First-principles data

Compound, Space group, Case, Method, Magnetic moment on the S atom [Bohr magnetons]
Ni, Fm-3m, "atomic sulfur adsorbed on the (111) surface, unreconstructed (557) vicinal, 12.0 Å wide terraces separated by A steps (close-packed, square microfacets), S in mid-terrace fcc hollows with 3 bonds to terrace Ni, S–S spacing 7.3 Å parallel to the steps", RPBE on rescaled PBEsol geometries, 0.1